| Crystal | Space group | System | Theory | Work function [eV] |
|---|---|---|---|---|
| Hf5C4N(010) surface | Immm | thickness t = 4.6 Å | optPBE-vdW | 3.02 |
| TaGeSb | - | (100) film, about 7 Å thick (on the ordered crystal's own axes), with V for the outermost Ta | DFT-LDA | 4.74 |